{"formula": "Zr3NiPt2ZnAl2", "sg": "Amm2", "case": "(131) surface, ending in NiAl over Zr", "xc": "DFT-r2SCAN", "vacuum work function [eV]": 4.30}
{"formula": "β-gallium oxide", "case": "Ca–vacancy complex (CaGa–VGa)", "xc": "PBE0", "remark": "Ca_Ga–v_Ga(-3) may not be converged; Ca_Ga–v_Ga can rearrange into a lower defect", "transition level (3-/-) above Ev [eV]": 2.85}
{"formula": "Co5Al4Si", "sg": "P4/mmm", "case": "(110) surface, ending in Co5Al4Si over Co5Al4Si", "xc": "DFT-r2SCAN", "mean tensile surface stress (τ11 + τ22)/2 [N/m]": 3.3}
{"formula": "NaNdTiO4", "sg": "P4/nmm", "case": "Pm on Na's site", "xc": "r²SCAN with HSE06 band edges", "remark": "further charges may be stable; The perfect crystal gains by a distortion that a defect or a carrier set off in another calculation, so it is probably unstable at 0 K, and these numbers are for the undistorted form", "number of unpaired non-4f electrons (q = +2)": 0.00, "number of unpaired non-4f electrons (q = +1)": 1}